First-principles data

crystal	symmetry	theory	result
HfTaB₃	Cmcm, orthorhombic	r2SCAN+rVV10	ΔH_f -0.83 eV atom⁻¹
Ba₅Ga₄Se₁₀	Fmm2, orthorhombic	r2SCAN+rVV10	modulus of elasticity in shear 23 GPa; modulus of elasticity 58 GPa